Calculated properties

Within SevenNet-l3i5 (machine-learned potential), ZrIrLiAl [F-43m] is found to have a softest optical mode frequency at q = 0 (negative if unstable) of 91.65 cm⁻¹. InGa2AsSb2 [P3m1] (-4.5% biaxial strain in the (10-10) plane, other dimensions held) was studied in PBEsol+D3, where its computed band gap equals 0.0 eV. CsKHfF6 [P312] was studied in DFT (r2SCAN), where its effective mass of electrons equals 0.60 m0. Within DFT (PBEsol), ordered NbTiGe0.5Si0.5 [#99] is found to have a density of states within about 0.2 eV of the Fermi energy of 0.634 states/eV per atom. Within DFT (PBEsol), MgPt2Ni [#65] (+2.25% shear strain between [010] and [100]) is found to have a softest optical mode frequency at q = 0 (negative if unstable) of 67.14 cm⁻¹. Within r2SCAN+D3(BJ), ordered W0.25Mo0.75S2 [#187] is found to have a cell volume per atom of 18 Å^3/atom. Within WC, CaRhCu4 [#216] is found to have a formation enthalpy of -0.1 eV/atom. TiB [I41/amd] was studied in PBEsol+DMFT, where its largest long-lived d-shell local moment in the paramagnetic state equals 0.120 μ_B, its maximum equal-time d-shell moment equals 1.577 μ_B and its quasiparticle mass enhancement 1/Z equals 1.148. Hf3Ga [#223] was studied in DFT (PBEsol) (remark: without LO-TO splitting), where its highest-frequency Γ mode without LO–TO splitting equals 220 cm⁻¹. Within DFT (PBEsol), RuW2N3 [#155] is found to have a softest optical mode frequency at q = 0 (negative if unstable) of -167.8 cm⁻¹. ZnSiN2 [I-42d] (+1% biaxial strain in the (110) plane) was studied in hybrid DFT (HSE06), where its computed band gap equals 4.6 eV. SrCo2Si2 [#139] (on the lattice of SrCo2Ge2) was studied in DFT (PBEsol) (remark: without LO-TO splitting), where its highest-frequency Γ mode without LO–TO splitting equals 375 cm⁻¹. MnNbAl [#194] (on the lattice of TiNbAl) was studied in hybrid DFT (HSE06), where its magnetic moment equals 0.9 μB per atom. Within sX-LDA, LiAlSi2O6 [C222] is found to have a computed minimum direct band gap of 6.788 eV. Within SevenNet-0 (machine-learned potential), Ba3LaO4 [#12] (-3% biaxial strain in the (001) plane) is found to have a softest optical mode frequency at q = 0 (negative if unstable) of 57.46 cm⁻¹. YSeI [#59] was studied in LDA (VWN), where its computed minimum direct band gap equals 2.114 eV. Pb4HgSTe4 [#160] was studied in DFT (PBEsol), where its cell volume per atom equals 40 Å^3/atom. Ti3C2N [#164] (+2.4% uniaxial strain along [1-100], other dimensions held) was studied in DFT (PBEsol), where its computed band gap equals 0.0 eV. Zr2AsP [R3m] was studied in DFT (PBEsol) (remark: without LO-TO splitting), where its highest-frequency Γ mode without LO–TO splitting equals 390 cm⁻¹. ordered Hg0.5Zn0.5S0.25Te0.75 [#6] (at 2 GPa) was studied in Stillinger-Weber (force field), where its cell volume per atom equals 27 Å^3/atom. Within DFT (r2SCAN), RbScMgBr6 [#149] is found to have an ε_s of 6. Within r2SCAN-L, D03 Mg3Y is found to have a formation enthalpy of -0.1 eV/atom. CsZn2BO3Cl2 [#155] (-1.5% biaxial strain in the (0001) plane) was studied in evGW@r2SCAN, where its computed band gap equals 7.4 eV. Cu2ZnGeTe4 [#82] (+0.5% biaxial strain in the (110) plane) was studied in DFT (r2SCAN), where its strain energy equals 0.448 meV per atom and its average of the two in-plane principal stresses (tension taken as positive) equals 0.526 GPa.